Calculated properties

DFT-r2SCAN predicts that a neutral missing C atom in Ti4WC5 (R-3m) has a change of the net moment by a vacancy of 0.00 μB.
r2SCAN+rVV10 gives a neutral S vacancy in ScSbS3 (Pnma) a change of the net moment by a vacancy of 0.00 μB.